Calculated properties

Crystal, Symmetry, System, Functional, "dNN(B) at the dislocation core, q = -1 [Å]", "Loewdin partial charge of the boron atom at the dislocation core, for overall defect charge -1 [e]", "Distance of the lowest-energy site from the dislocation core centre, charge state -1 [Å]", ΔV/V (Voronoi) of its most favorable site in the clean core (q = -1) [%]
silicon, "Fd3̄m, cubic", "B substituting for Si at the 30° Shockley partial, Burgers vector 1/6⟨112⟩, line along ⟨110⟩, glide plane (111), core structure: glide set, with its core atoms paired along the line, one defect per 15.4 Å of line", r2SCAN, 2.03, -0.79, 4.1, -5.0